Calculated properties

Calculations on the reaction Al(iPr-amd)* → Al* + iPr-amd* on Co(0001) (iPr-amd: N,N'-diisopropylacetamidinate) with r2SCAN+rVV10//rev-vdW-DF2 (remark: this method puts whole depositions too far uphill) yield a ΔE of reaction with adsorbates at infinite separation of 1.16 eV.
With optB88-vdW//r2SCAN+rVV10, we obtain for the reaction MoO2Cl2 → MoO2Cl* + Cl* at a full inhibitor layer of bis(dimethylamino)dimethylsilane (bound by SiMe2(NMe2)2 → SiC4H12N* + C2H6N*; 1.3 per nm²), less one molecule per cell, on clean (110) facet of W (1.48 nm² supercell) (remark: not checked against measurements) a final-state energy with products adsorbed, relative to reactants at infinite separation of -4.91 eV.
With ωB97M-V//r2SCAN+rVV10, we obtain for the reaction O-H* + Hf(OtBu)4 → O-Hf(OtBu)3* + tBuOH (Hf(OtBu)4 = tetrakis(tert-butoxo)hafnium) at a full inhibitor layer of acetic acid (bound by AcOH + OH* → C2H3O2* + H2O; 3.4 per nm²), less one molecule per cell, on non-crystalline SiO2 with 4.1 surface OH groups per square nanometer (1.45 nm² supercell) (remark: not checked against measurements; one patch of a glass that a learned potential made; the separated products may be too high; the slab has a lower form) an E(separated products) − E(separated reactants) of -1.00 eV.
Calculations on the reaction dmap* → CH3N(CH2)CH2CH(CH3)O* + H* on Ni(111) (dmap: 1-dimethylamino-2-propoxide) with optB88-vdW//rev-vdW-DF2 (remark: not checked against measurements) yield a ΔE of reaction with adsorbates at infinite separation of 0.13 eV.